DFT results

β-NOTa(100) surface [P2₁/c], 14.7-Å-thick slab | HSEsol | electron affinity 4.99 eV
RbNa2NiO2 [I4/mmm], (100) surface, 4.6 Å film | DFT-HSE06 | electron affinity 1.53 eV
high-temperature BaGeO₃(100) surface, 4.6-Å-thick slab | DFT-PBEsol | electron affinity 1.95 eV
FH₂K₂Rb(110) surface [I4/mmm], 8.4-Å-thick slab | DFT-PBEsol | electron affinity 0.69 eV
CdMg₂S₂Se(100) surface [Cmc2₁], 6.2-Å-thick slab | r2SCAN+D4 | electron affinity 3.09 eV
C₃Mg₂(010) surface [C2/m], 7.0-Å-thick slab | DFT-HSE06 | electron affinity 2.19 eV
BeHg₄Te₅(010) surface [Cm], 4.5-Å-thick slab | DFT-r2SCAN | electron affinity 3.57 eV
LaInO3 [P21/m], (010) surface, 8.2 Å film | DFT-HSE06 | electron affinity 2.13 eV
BrHOSr(010) surface [C2/m], 4.2-Å-thick slab | HISS | electron affinity 1.41 eV
CaCuAs [P-6m2], (11-20) surface, 10.2 Å film | mBEEF | electron affinity 3.73 eV
CsF₄Sb(100) surface [C2], 11.3-Å-thick slab | HSE03 | electron affinity 1.97 eV
Sb₂Te₅ [C2/m], atomically thin sheet, 2-layer-thick film | r2SCAN+D3(BJ) | electron affinity 4.25 eV
ScSe₂(001) surface [C2/m], 15.7-Å-thick slab | DFT-HSE06 | electron affinity 4.12 eV
F₃Pb(001) surface [Fm-3m], 4.5-Å-thick slab | DFT-r2SCAN | electron affinity 5.15 eV
AgHS [Aem2], atomically thin sheet, 2-layer-thick film | MGGAC | electron affinity 3.64 eV
CdO₃SnZn(010) surface [P2₁/m], 4.4-Å-thick slab | DFT-PBEsol | electron affinity 4.26 eV
Bi₂Ge₂Se₅ [P-3m1], atomically thin sheet, 1-layer | rev-vdW-DF2 | electron affinity 5.02 eV
Hf₂MgO₅(010) surface [Cmcm], 10.3-Å-thick slab | DFT-r2SCAN | electron affinity 3.37 eV
BaBiLi(11-20) surface [P6₃/mmc], 9.9-Å-thick slab | revTPSS | electron affinity 2.51 eV
ordered Mg₀.₅Cd₀.₂₅Hg₀.₂₅Se(010) surface [Cm], 10.7-Å-thick slab | DFT-PBEsol | electron affinity 4.29 eV
Ga₂GeSe(110) surface [I-42d], 4.0-Å-thick slab | DFT-PBEsol | electron affinity 3.84 eV
Ge2Si [P-3m1], (10-10) surface, 10.3 Å film, hydrogen-capped | DFT-r2SCAN | electron affinity 3.41 eV
Cd₂GeSe₄(101) surface [I-42m], 5.2-Å-thick slab | DFT-PBEsol | electron affinity 3.84 eV
Mg₂O₃Zn(100) surface [Cmc2₁], 9.8-Å-thick slab | HLE17 | electron affinity 3.13 eV